Simulation summary

a collision-limit estimate on CCSD(T)//PBE0-D3(BJ) predicts that the gas-phase reaction TiH(OMe)3 → Ti(OMe)3 + H (remark: not checked against measurements) has a log10 of an upper bound on the high-pressure rate constant in s⁻¹ (200 °C) of -9.9, a log10 of an upper bound on the high-pressure rate constant in s⁻¹ (300 °C) of -4.9 and a log10 of an upper bound on the high-pressure rate constant in s⁻¹ (400 °C) of -1.4. a collision-limit estimate on CCSD(T)//PBE0-D3(BJ) predicts that the gas-phase reaction Sr(NH2)2 → Sr(NH2) + NH2 (remark: not checked against measurements) has a log10 of an upper bound on the high-pressure rate constant in s⁻¹ (200 °C) of -16.5, a log10 of an upper bound on the high-pressure rate constant in s⁻¹ (300 °C) of -10.8 and a log10 of an upper bound on the high-pressure rate constant in s⁻¹ (400 °C) of -6.7. a collision-limit estimate on r2SCAN-D4//PBE0-D3(BJ) predicts that the gas-phase reaction Sb(NHtBu)3 → Sb(NHtBu)2 + NHtBu (remark: not checked against measurements) has a log10 of an upper bound on the high-pressure rate constant in s⁻¹ (200 °C) of -5.1, a log10 of an upper bound on the high-pressure rate constant in s⁻¹ (300 °C) of -0.6 and a log10 of an upper bound on the high-pressure rate constant in s⁻¹ (400 °C) of 2.6. a collision-limit estimate on ωB97M(2)//PBE0-D3(BJ) gives the gas-phase reaction SnF4 → SnF3 + F (remark: not checked against measurements) a log10 of an upper bound on the high-pressure rate constant in s⁻¹ (200 °C) of -31.4, a log10 of an upper bound on the high-pressure rate constant in s⁻¹ (300 °C) of -22.9 and a log10 of an upper bound on the high-pressure rate constant in s⁻¹ (400 °C) of -16.8. a collision-limit estimate on ωB97M(2)//PBE0-D3(BJ) gives the gas-phase reaction Ti(C5Me5)(OiPr)3 → Ti(C5Me5)(OiPr)2 + OiPr (remark: not checked against measurements) a log10 of an upper bound on the high-pressure rate constant in s⁻¹ (200 °C) of -21.7, a log10 of an upper bound on the high-pressure rate constant in s⁻¹ (300 °C) of -14.2 and a log10 of an upper bound on the high-pressure rate constant in s⁻¹ (400 °C) of -9.0. a collision-limit estimate on PBE0-D3(BJ) gives the gas-phase reaction Zr(MeCp)2Me(OMe) → Zr(MeCp)Me(OMe) + MeCp (remark: not checked against measurements) a log10 of an upper bound on the high-pressure rate constant in s⁻¹ (200 °C) of -18.8, a log10 of an upper bound on the high-pressure rate constant in s⁻¹ (300 °C) of -11.8 and a log10 of an upper bound on the high-pressure rate constant in s⁻¹ (400 °C) of -6.8. a collision-limit estimate on ωB97M(2)//PBE0-D3(BJ) predicts that the gas-phase reaction SnCl3(dmae) → SnCl3 + dmae (dmae: 2-dimethylaminoethoxo) (remark: not checked against measurements) has a log10 of an upper bound on the high-pressure rate constant in s⁻¹ (200 °C) of -20.8, a log10 of an upper bound on the high-pressure rate constant in s⁻¹ (300 °C) of -13.5 and a log10 of an upper bound on the high-pressure rate constant in s⁻¹ (400 °C) of -8.4. a collision-limit estimate on CCSD(T)//PBE0-D3(BJ) predicts that the gas-phase reaction AlCl2(NHMe) → AlCl2 + NHMe (remark: not checked against measurements) has a log10 of an upper bound on the high-pressure rate constant in s⁻¹ (200 °C) of -27.2, a log10 of an upper bound on the high-pressure rate constant in s⁻¹ (300 °C) of -19.2 and a log10 of an upper bound on the high-pressure rate constant in s⁻¹ (400 °C) of -13.6. a collision-limit estimate on r2SCAN-D4//PBE0-D3(BJ) predicts that the gas-phase reaction SiH3I → SiH3 + I (remark: not checked against measurements) has a log10 of an upper bound on the high-pressure rate constant in s⁻¹ (200 °C) of -15.9, a log10 of an upper bound on the high-pressure rate constant in s⁻¹ (300 °C) of -10.2 and a log10 of an upper bound on the high-pressure rate constant in s⁻¹ (400 °C) of -6.3. a collision-limit estimate on ωB97M(2)//PBE0-D3(BJ) gives the gas-phase reaction Fe(PF3)3 → Fe(PF3)2 + PF3 (remark: not checked against measurements) a log10 of an upper bound on the high-pressure rate constant in s⁻¹ (200 °C) of -1.3, a log10 of an upper bound on the high-pressure rate constant in s⁻¹ (300 °C) of 2.4 and a log10 of an upper bound on the high-pressure rate constant in s⁻¹ (400 °C) of 4.9. a collision-limit estimate on ωB97M-V//PBE0-D3(BJ) predicts that the gas-phase reaction GaCl2(OtBu) → GaCl(OtBu) + Cl (remark: not checked against measurements) has a log10 of an upper bound on the high-pressure rate constant in s⁻¹ (200 °C) of -27.9, a log10 of an upper bound on the high-pressure rate constant in s⁻¹ (300 °C) of -20.1 and a log10 of an upper bound on the high-pressure rate constant in s⁻¹ (400 °C) of -14.6. a collision-limit estimate on PBE0-D3(BJ) gives the gas-phase reaction Mo(OiPr)6 → Mo(OiPr)5 + OiPr (remark: not checked against measurements) a log10 of an upper bound on the high-pressure rate constant in s⁻¹ (200 °C) of -1.1, a log10 of an upper bound on the high-pressure rate constant in s⁻¹ (300 °C) of 2.8 and a log10 of an upper bound on the high-pressure rate constant in s⁻¹ (400 °C) of 5.5. a collision-limit estimate on r2SCAN-D4//PBE0-D3(BJ) gives the gas-phase reaction SbMe2(NiPr2) → SbMe2 + NiPr2 (remark: not checked against measurements) a log10 of an upper bound on the high-pressure rate constant in s⁻¹ (200 °C) of -0.9, a log10 of an upper bound on the high-pressure rate constant in s⁻¹ (300 °C) of 2.7 and a log10 of an upper bound on the high-pressure rate constant in s⁻¹ (400 °C) of 5.2. a collision-limit estimate on CCSD(T)//PBE0-D3(BJ) gives the gas-phase reaction GaMe3(PMe3) → GaMe3 + PMe3 (remark: not checked against measurements) a log10 of an upper bound on the high-pressure rate constant in s⁻¹ (200 °C) of 10.0, a log10 of an upper bound on the high-pressure rate constant in s⁻¹ (300 °C) of 11.3 and a log10 of an upper bound on the high-pressure rate constant in s⁻¹ (400 °C) of 12.3. a collision-limit estimate on ωB97M(2)//PBE0-D3(BJ) predicts that the gas-phase reaction [Ba(NEt2)2]2 → 2 Ba(NEt2)2 (remark: not checked against measurements) has a log10 of an upper bound on the high-pressure rate constant in s⁻¹ (200 °C) of -0.6, a log10 of an upper bound on the high-pressure rate constant in s⁻¹ (300 °C) of 3.2 and a log10 of an upper bound on the high-pressure rate constant in s⁻¹ (400 °C) of 5.9. a collision-limit estimate on CCSD(T)//PBE0-D3(BJ) gives the gas-phase reaction SiCl3(OSiH3) → SiCl3 + OSiH3 (remark: not checked against measurements) a log10 of an upper bound on the high-pressure rate constant in s⁻¹ (200 °C) of -44.1, a log10 of an upper bound on the high-pressure rate constant in s⁻¹ (300 °C) of -33.1 and a log10 of an upper bound on the high-pressure rate constant in s⁻¹ (400 °C) of -25.3. a collision-limit estimate on ωB97M-V//PBE0-D3(BJ) predicts that the gas-phase reaction AlMe2Cl(PMe3) → AlMe2Cl + PMe3 (remark: not checked against measurements) has a log10 of an upper bound on the high-pressure rate constant in s⁻¹ (200 °C) of 7.3, a log10 of an upper bound on the high-pressure rate constant in s⁻¹ (300 °C) of 9.2 and a log10 of an upper bound on the high-pressure rate constant in s⁻¹ (400 °C) of 10.5. a collision-limit estimate on r2SCAN-D4//PBE0-D3(BJ) gives the gas-phase reaction SbH2(OSiMe3) → SbH2 + OSiMe3 (remark: not checked against measurements) a log10 of an upper bound on the high-pressure rate constant in s⁻¹ (200 °C) of -16.2, a log10 of an upper bound on the high-pressure rate constant in s⁻¹ (300 °C) of -10.2 and a log10 of an upper bound on the high-pressure rate constant in s⁻¹ (400 °C) of -5.9. a collision-limit estimate on ωB97M(2)//PBE0-D3(BJ) gives the gas-phase reaction In(NMe2)3 → In(NMe2)2 + NMe2 (remark: not checked against measurements) a log10 of an upper bound on the high-pressure rate constant in s⁻¹ (200 °C) of -6.2, a log10 of an upper bound on the high-pressure rate constant in s⁻¹ (300 °C) of -1.6 and a log10 of an upper bound on the high-pressure rate constant in s⁻¹ (400 °C) of 1.6. a collision-limit estimate on PBE0-D3(BJ) predicts that the gas-phase reaction [InH2(NEtMe)]2 → 2 InH2(NEtMe) (remark: not checked against measurements) has a log10 of an upper bound on the high-pressure rate constant in s⁻¹ (200 °C) of -1.3, a log10 of an upper bound on the high-pressure rate constant in s⁻¹ (300 °C) of 2.4 and a log10 of an upper bound on the high-pressure rate constant in s⁻¹ (400 °C) of 5.0. a collision-limit estimate on CCSD(T)//PBE0-D3(BJ) gives the gas-phase reaction GaH2(hmds) → GaH2 + hmds (hmds: bis(trimethylsilyl)amido) (remark: not checked against measurements) a log10 of an upper bound on the high-pressure rate constant in s⁻¹ (200 °C) of -26.7, a log10 of an upper bound on the high-pressure rate constant in s⁻¹ (300 °C) of -18.8 and a log10 of an upper bound on the high-pressure rate constant in s⁻¹ (400 °C) of -13.2. a collision-limit estimate on ωB97M(2)//PBE0-D3(BJ) predicts that the gas-phase reaction Ru(Me-amd)2 → Ru(Me-amd) + Me-amd (Me-amd: N,N'-dimethylacetamidinato) (remark: not checked against measurements; a ground state's spin is unsure) has a log10 of an upper bound on the high-pressure rate constant in s⁻¹ (200 °C) of -30.4, a log10 of an upper bound on the high-pressure rate constant in s⁻¹ (300 °C) of -21.4 and a log10 of an upper bound on the high-pressure rate constant in s⁻¹ (400 °C) of -15.1. a collision-limit estimate on ωB97M(2)//PBE0-D3(BJ) gives the gas-phase reaction HfCp(OiPr)3 → HfCp(OiPr)2 + OiPr (remark: not checked against measurements) a log10 of an upper bound on the high-pressure rate constant in s⁻¹ (200 °C) of -32.4, a log10 of an upper bound on the high-pressure rate constant in s⁻¹ (300 °C) of -23.1 and a log10 of an upper bound on the high-pressure rate constant in s⁻¹ (400 °C) of -16.6. a collision-limit estimate on ωB97M-V//PBE0-D3(BJ) predicts that the gas-phase reaction Ru(dmp)2 → Ru(dmp) + dmp (dmp: 3-dimethylaminopropyl) (remark: not checked against measurements; unsure, as CCSD(T) disagrees; a ground state's spin is unsure) has a log10 of an upper bound on the high-pressure rate constant in s⁻¹ (200 °C) of -18.7, a log10 of an upper bound on the high-pressure rate constant in s⁻¹ (300 °C) of -11.5 and a log10 of an upper bound on the high-pressure rate constant in s⁻¹ (400 °C) of -6.4. a collision-limit estimate on ωB97M-V//PBE0-D3(BJ) gives the gas-phase reaction SbMe2 → SbMe + Me (remark: not checked against measurements) a log10 of an upper bound on the high-pressure rate constant in s⁻¹ (200 °C) of -7.7, a log10 of an upper bound on the high-pressure rate constant in s⁻¹ (300 °C) of -3.3 and a log10 of an upper bound on the high-pressure rate constant in s⁻¹ (400 °C) of -0.3. a collision-limit estimate on r2SCAN-D4//PBE0-D3(BJ) gives the gas-phase reaction WMe6 → WMe5 + Me (remark: not checked against measurements) a log10 of an upper bound on the high-pressure rate constant in s⁻¹ (200 °C) of 4.5, a log10 of an upper bound on the high-pressure rate constant in s⁻¹ (300 °C) of 7.1 and a log10 of an upper bound on the high-pressure rate constant in s⁻¹ (400 °C) of 8.9. a collision-limit estimate on CCSD(T)//PBE0-D3(BJ) predicts that the gas-phase reaction Ru(allyl)2(CO)2 → Ru(allyl)(CO)2 + allyl (remark: not checked against measurements; the program warned about an electronic state) has a log10 of an upper bound on the high-pressure rate constant in s⁻¹ (200 °C) of -8.5, a log10 of an upper bound on the high-pressure rate constant in s⁻¹ (300 °C) of -3.5 and a log10 of an upper bound on the high-pressure rate constant in s⁻¹ (400 °C) of 0.1. a collision-limit estimate on ωB97M(2)//PBE0-D3(BJ) gives the gas-phase reaction GeH3(OEt) → GeH2(OEt) + H (remark: not checked against measurements) a log10 of an upper bound on the high-pressure rate constant in s⁻¹ (200 °C) of -21.6, a log10 of an upper bound on the high-pressure rate constant in s⁻¹ (300 °C) of -14.8 and a log10 of an upper bound on the high-pressure rate constant in s⁻¹ (400 °C) of -10.1. a collision-limit estimate on r2SCAN-D4//PBE0-D3(BJ) gives the gas-phase reaction MoF3(OH)2 → MoF2(OH)2 + F (remark: not checked against measurements) a log10 of an upper bound on the high-pressure rate constant in s⁻¹ (200 °C) of -32.6, a log10 of an upper bound on the high-pressure rate constant in s⁻¹ (300 °C) of -23.8 and a log10 of an upper bound on the high-pressure rate constant in s⁻¹ (400 °C) of -17.7. a collision-limit estimate on CCSD(T)//PBE0-D3(BJ) predicts that the gas-phase reaction SnH3(OMe) → SnH3 + OMe (remark: not checked against measurements) has a log10 of an upper bound on the high-pressure rate constant in s⁻¹ (200 °C) of -18.1, a log10 of an upper bound on the high-pressure rate constant in s⁻¹ (300 °C) of -11.9 and a log10 of an upper bound on the high-pressure rate constant in s⁻¹ (400 °C) of -7.5. a collision-limit estimate on ωB97M(2)//PBE0-D3(BJ) predicts that the gas-phase reaction S(NMe2)2 → S(NMe2) + NMe2 (remark: not checked against measurements) has a log10 of an upper bound on the high-pressure rate constant in s⁻¹ (200 °C) of -2.9, a log10 of an upper bound on the high-pressure rate constant in s⁻¹ (300 °C) of 1.1 and a log10 of an upper bound on the high-pressure rate constant in s⁻¹ (400 °C) of 3.9. a collision-limit estimate on ωB97M(2)//PBE0-D3(BJ) predicts that the gas-phase reaction [LuI3]2 → 2 LuI3 (remark: not checked against measurements) has a log10 of an upper bound on the high-pressure rate constant in s⁻¹ (200 °C) of -4.4, a log10 of an upper bound on the high-pressure rate constant in s⁻¹ (300 °C) of -0.3 and a log10 of an upper bound on the high-pressure rate constant in s⁻¹ (400 °C) of 2.7.